Computed values

- Nb2 Ti1 V1 (P4/mmm, tetragonal): r²SCAN net moment 0.00 μB/atom
- tetragonal KCrF3: r²SCAN+U mean Bader charge (K) 0.90 e, mean Bader charge (Cr) 1.59 e, mean Bader charge (F) -0.83 e
- Sb1 Se1 Te2 Y4 (P2/m, monoclinic): r²SCAN+rVV10 field gradient Vzz (Sb) -1.05 ×10²¹ V/m², field gradient's asymmetry (Sb) 0.73, quadrupole coupling size (Sb) 13.7 MHz, highest NQR line (Sb) 3.79 MHz, field gradient Vzz (Se) -1.63 ×10²¹ V/m², field gradient's asymmetry (Se) 0.16
- K2 Np2 S6 U1 (C2/m, monoclinic): r²SCAN+rVV10 energy of formation -1.88 eV/atom
- Ba2 Hg3 O14 Pd7 (C2/m, monoclinic): r²SCAN states at the Fermi level per eV per atom of its element (Ba 5d) 0.035, states at the Fermi level per eV per atom of its element (Hg 5d) 0.005, states at the Fermi level per eV per atom of its element (Pd 4d) 0.16, states at the Fermi level per eV per atom of its element (O 2p) 0.096
- Bi1 La6 Ru3 (P21/m, monoclinic): r²SCAN nearest neighbours (La–Ru) 2.58 Å, nearest neighbours (La–Bi) 3.35 Å
- Li7W5O16 (P1): r²SCAN+U energy of formation -2.23 eV/atom
- CaRu2As2 (I4/mmm): r²SCAN interband ε2 (0.5 eV) 12, interband ε2 (0.75 eV) 14, interband ε2 (1 eV) 13, interband ε2 (1.25 eV) 16, interband ε2 (1.5 eV) 15, interband ε2 (2 eV) 17
- Co3 F8 Rb2 (C2/m, monoclinic): r²SCAN+U net moment 0.69 μB/atom
- Cs4 Cu1 K1 Sb2 (R-3m, rhombohedral): r²SCAN+rVV10 shifted to the HSE06 gap theoretical onset above band gap 0.59 eV, onset of direct absorption at 10 per μm 2.04 eV, direct absorption at 589 nm 22 per μm, efficiency of an ideal solar cell 0.5 μm thick by direct absorption 17.1 %
- N3 Si3 Ti4 Y2 (C2/c, monoclinic): r²SCAN nearest neighbours (Ti–N) 2.08 Å, nearest neighbours (Y–N) 2.38 Å, nearest neighbours (Si–Si) 2.70 Å
- Ag3 Pd5 (Fmmm, orthorhombic): r²SCAN elastic constant (C11) 237 GPa, elastic constant (C12) 130 GPa, elastic constant (C13) 87.9 GPa, elastic constant (C22) 191 GPa, elastic constant (C23) 128 GPa, elastic constant (C33) 238 GPa